Simulation summary

r2SCAN run on SrW2O7 [P-1, triclinic], (001) surface plane, on: cation finished: E_ads (H2O, metal/metalloid ion site) = -0.52 eV, E_ads (NH3, metal/metalloid ion site) = -0.89 eV